DFT results

Q: What does PBEsol give for Pt₃AuPd₂Cu₆ (space group I4mm) ((100)-plane biaxial strain: +3%)?
A: The strain energy is 13.54 meV atom⁻¹ and the direction-averaged in-plane stress σip (positive for tension) is 4.943 GPa.

Task: estimate the MEAM (force field) result for CuCo5 (space group Cmmm) (+0.75% biaxial strain in the (100) plane).
Answer: strain energy 1.111 meV atom⁻¹ and direction-averaged in-plane stress σip (positive for tension) 2.096 GPa

Task: estimate the PET-OMat-S+D3(BJ) (machine-learned potential) result for Hg₃Zn₃S₄Se₂ (space group P3m1) (uniaxial [112̄0] strain of -0.75%).
Answer: strain energy 0.221 meV atom⁻¹ and uniaxial stress (tension positive) -0.398 GPa

Q: What does Stillinger-Weber (force field) give for Cd₃ZnS₃Te (space group P3m1) (uniaxial [112̄0] strain of -2%)?
A: The strain energy is 3.188 meV atom⁻¹ and the uniaxial stress (tension positive) is -2.053 GPa.

Q: What does PET-MAD-S 1.6 (machine-learned potential) give for BeCd5Te6 (space group P3m1) (+2.4% biaxial strain in the (11-20) plane)?
A: The strain energy is 7.756 meV atom⁻¹ and the direction-averaged in-plane stress σip (positive for tension) is 1.527 GPa.

Q: What does r²SCAN give for Cd5SSeTe3 (space group R3m) (+1.5% biaxial strain in the (0001) plane)?
A: The strain energy is 2.990 meV atom⁻¹ and the direction-averaged in-plane stress σip (positive for tension) is 1.121 GPa.

Q: What does PBEsol give for epsilon-TaN (space group P6̄2m) (uniaxial [11̄00] strain of +2%)?
A: The strain energy is 6.021 meV atom⁻¹ and the uniaxial stress (tension positive) is 8.651 GPa.

Task: estimate the PET-MAD-S 1.6 (machine-learned potential) result for Si (space group Pm3̄m) ((001)-plane biaxial strain: +0.75%).
Answer: strain energy 1.456 meV atom⁻¹ and direction-averaged in-plane stress σip (positive for tension) 1.939 GPa

Q: What does PET-OMat-S (machine-learned potential) give for LuSeO3F (space group P-1) (-0.5% biaxial strain in the (001) plane) (remark: doubtful)?
A: The strain energy is 0.297 meV atom⁻¹ and the direction-averaged in-plane stress σip (positive for tension) is -0.609 GPa.

Task: estimate the PET-MAD-S 1.6 (machine-learned potential) result for C11b Cr₂Al (uniaxial [100] strain of -1%).
Answer: strain energy 0.938 meV atom⁻¹ and uniaxial stress (tension positive) -2.382 GPa

Q: What does vdW-DF2 give for InGa₃Sb₃As (space group R3m) (uniaxial [112̄0] strain of -1%)?
A: The strain energy is 0.604 meV atom⁻¹ and the uniaxial stress (tension positive) is -0.571 GPa.

Q: What does EAM (force field) give for Fe₃Pd₃Pt₂Ni₂ (space group Pm) (under +1.8% shear between [100] and [010])?
A: The strain energy is 1.001 meV atom⁻¹ and the σ_shear is 1.385 GPa.

Q: What does PET-OMat-S (machine-learned potential) give for RuPt₂NiAl₄ (space group Cmmm) ((010)-plane biaxial strain: -2%)?
A: The strain energy is 5.554 meV atom⁻¹ and the direction-averaged in-plane stress σip (positive for tension) is -3.386 GPa.

Q: What does SevenNet-l3i5 (machine-learned potential) give for Mn₃Pt₄Ni₄ (space group Immm) ((001)-plane biaxial strain: -0.75%) (remark: not the ground state; doubtful: it relaxed to a cell whose proportions differ from the given one's by over 8%)?
A: The strain energy is 1.160 meV atom⁻¹ and the direction-averaged in-plane stress σip (positive for tension) is -1.851 GPa.

Task: estimate the r²SCAN result for RuCo₄Al₅ (space group Cmmm) ((001)-plane biaxial strain: -2.4%) (remark: doubtful).
Answer: strain energy 18.20 meV atom⁻¹

Q: What does PET-OMat-S (machine-learned potential) give for MgIrRhAl (space group F4̄3m) ((001)-plane biaxial strain: +1%)?
A: The strain energy is 2.647 meV atom⁻¹ and the direction-averaged in-plane stress σip (positive for tension) is 3.005 GPa.

Q: What does SevenNet-l3i5 (machine-learned potential) give for KPrS₂ (space group R3̄m) ((0001)-plane biaxial strain: -0.8%)?
A: The strain energy is 0.992 meV atom⁻¹ and the direction-averaged in-plane stress σip (positive for tension) is -0.697 GPa.

Task: estimate the PBEsol result for In₄Ga₃AlAs₈ (space group P4̄m2) (uniaxial [110] strain of +1.5%).
Answer: strain energy 0.932 meV atom⁻¹ and uniaxial stress (tension positive) 0.846 GPa

Q: What does EAM (force field) give for L12 PtCu₃ ((110)-plane biaxial strain: +1%)?
A: The strain energy is 1.873 meV atom⁻¹ and the direction-averaged in-plane stress σip (positive for tension) is 2.491 GPa.

Task: estimate the PET-OMat-S (machine-learned potential) result for Ag₄CuIn₃ (space group P3m1) (ε_biax = +1.6% in the (112̄0) plane, all other strains zero).
Answer: strain energy 4.682 meV atom⁻¹ and direction-averaged in-plane stress σip (positive for tension) 2.296 GPa

Task: estimate the r2SCAN+D3(BJ) result for 36H-SiC ((0001)-plane biaxial strain: -2.25%).
Answer: strain energy 21.59 meV atom⁻¹ and direction-averaged in-plane stress σip (positive for tension) -15.71 GPa

Task: estimate the EAM (force field) result for Ni3Fe (space group Pmmn) (-1% biaxial strain in the (001) plane).
Answer: strain energy 1.689 meV atom⁻¹ and direction-averaged in-plane stress σip (positive for tension) -2.463 GPa

Q: What does PBEsol give for AgInSe2 (space group P42/m) (-0.5% uniaxial strain along [100])?
A: The strain energy is 0.033 meV atom⁻¹ and the uniaxial stress (tension positive) is -0.042 GPa.

Task: estimate the PET-MAD-S 1.6 (machine-learned potential) result for Ti₈SnGeN₄O₂ (space group Imm2) (ε_biax = -3.6% in the (001) plane, all other strains zero).
Answer: strain energy 41.51 meV atom⁻¹ and direction-averaged in-plane stress σip (positive for tension) -17.41 GPa